CCSD(T)//PBE0-D3(BJ) gives the gas-phase reaction VH4 → VH3 + H (remark: not checked against measurements; a large T1 diagnostic) an enthalpy of bond dissociation at 298 K of 178.0 kJ mol⁻¹.
PBE0-D3(BJ) gives the gas-phase reaction Si(NMe2)3(dmae) → Si(NMe2)3 + dmae (dmae: 2-dimethylaminoethoxo) (remark: not checked against measurements) an enthalpy of bond dissociation at 298 K of 463.9 kJ mol⁻¹ and a ΔS(298 K, 1 bar) for the reaction of 228 J/(mol K).
PBE0-D3(BJ) predicts that the gas-phase reaction SnMe3(SH) → SnMe3 + SH (remark: not checked against measurements) has an enthalpy of bond dissociation at 298 K of 321.8 kJ mol⁻¹ and a ΔS(298 K, 1 bar) for the reaction of 139 J/(mol K).
r2SCAN-D4//PBE0-D3(BJ) predicts that the gas-phase reaction Ga(OEt) → Ga + OEt (remark: not checked against measurements) has an enthalpy of bond dissociation at 298 K of 382.2 kJ mol⁻¹.